Computed values

According to r2SCAN+rVV10, LuAuBi (F4̄3m, No. 216) has an E_f of -0.6 eV per atom.